First-principles data

When the (100) surface of pyrite-type PbO2 (Pa-3) (ending in half a plane of O over Pb and, on the other side, ending in half a plane of O over O) is calculated with DFT-r2SCAN, the average surface energy is 0.81 J/m^2 and the average isotropic surface stress (positive = tensile) is -1.3 N/m.